Q: What does r2SCAN+rVV10 give for LiNpZrSe4 [Imma]?
A: The field gradient Vzz (Li) is 0.01 ×10²¹ V/m², the field gradient Vzz (Zr) is -3.55 ×10²¹ V/m², the field gradient's asymmetry (Zr) is 0.68, the quadrupole coupling size (Zr) is 15.1 MHz and the highest NQR line (Zr) is 4.21 MHz.

Q: What does r²SCAN give for Na3In3SnS8 [R-3m]?
A: The shear modulus is 28.5 GPa, the Young's modulus is 70.7 GPa, the Poisson ratio is 0.24, the density is 3.92 g/cm³, the hydrostatic bulk modulus is 43.0 GPa and the universal anisotropy index is 0.55.

Task: estimate the r²SCAN result for MgFeIr4Ga2 [P4/mmm, #123].
Answer: interband ε2 (3 eV) 19 and interband ε2 (5 eV) 7.2

Task: estimate the r2SCAN+U result for Sr3Cr2O8 [P1, #1].
Answer: energy above hull 0.0 meV/atom and density 4.56 g/cm³

Q: What does r²SCAN give for Ag3SnF8 [C222]?
A: The mean Bader charge (Ag) is 0.98 e, the mean Bader charge (Sn) is 2.81 e and the mean Bader charge (F) is -0.72 e.

Q: What does r²SCAN give for Ba2Pd6InP [R-3m, #166]?
A: The interband ε2 (0.5 eV) is 37, the interband ε2 (0.75 eV) is 40, the interband ε2 (1 eV) is 33, the interband ε2 (1.25 eV) is 24, the interband ε2 (1.5 eV) is 18 and the interband ε2 (2 eV) is 15.

Q: What does r²SCAN give for Fe5Pt [Cmmm, #65]?
A: The elastic constant (C44) is 124 GPa, the elastic constant (C55) is 51.4 GPa and the elastic constant (C66) is 117 GPa.

Task: estimate the r²SCAN result for Li2PaPuO6 [R-3, #148].
Answer: energy above hull 63 meV/atom, cohesive energy 6.06 eV/atom, density 7.57 g/cm³ and formation energy with spin-orbit coupling -3.124 eV/atom

Q: What does r2SCAN+U give for MoP4O12 [P-1, #2]?
A: The mean spins with what they induce (Mo) is 2 μB.

Task: estimate the r²SCAN result for Pd4Te [Fdd2, #43].
Answer: elastic constant (C44) 21.5 GPa, elastic constant (C55) 21.3 GPa and elastic constant (C66) 23.7 GPa

Task: estimate the r2SCAN+rVV10 result for NaCaScBr6 [P-31c].
Answer: calculated band gap 3.5 eV

Task: estimate the r²SCAN result for CsK2CuO2 [I4/mmm, #139].
Answer: field gradient Vzz (O) 5.44 ×10²¹ V/m², field gradient's asymmetry (O) 0.00, quadrupole coupling size (O) 3.37 MHz and highest NQR line (O) 1.01 MHz

Task: estimate the r²SCAN result for CaHgSn [P6_3/mmc, #194].
Answer: electrons per atom (filled shells, Hg 5d) 9.9, band centre from the Fermi level (filled shells, Hg 5d) -8.19 eV, electrons per atom (filled shells, Sn 5s) 1.7, band centre from the Fermi level (filled shells, Sn 5s) -7.73 eV, electrons per atom (filled shells, Sn 5p) 4.1 and band centre from the Fermi level (filled shells, Sn 5p) -2.37 eV

Q: What does HSE give for FrIn5S8 [C2/m]?
A: The calculated band gap is 2.3 eV.

Q: What does r2SCAN+U give for Mg2FeV3O11 [P-1]?
A: The elastic constant (C24) is 2.4 GPa, the elastic constant (C25) is -1.8 GPa, the elastic constant (C26) is -12.1 GPa, the elastic constant (C34) is -9.7 GPa, the elastic constant (C35) is -1.7 GPa and the elastic constant (C36) is 6.3 GPa.

Task: estimate the r2SCAN+U result for FeTiRuO6 [P-31c, #163].
Answer: volume 10 Å³/atom